Computed values

| Crystal | Case | Functional | Remark | Quadrupole coupling C_Q of ¹⁷O [MHz] |
|---|---|---|---|---|
| low-density amorphous InGaZnO4 (5.24 g/cm³) | O atom (bonded to 1 In, 1 Ga and 1 Zn; 3.68 Å from the defect) at interstitial H (charge -1; as a hydroxyl; nearest metals Zn at 2.5 Å, In at 2.7 Å, Zn at 2.7 Å, Ga at 3.0 Å and Zn at 3.2 Å) | HSE06 on r²SCAN geometries | such values missed their lab check; a learned potential made the glass; metals trap two of the electrons, and in HSE06 such forms are almost never as stable as charge +1; includes a lasting rearrangement of the glass | 5.17 |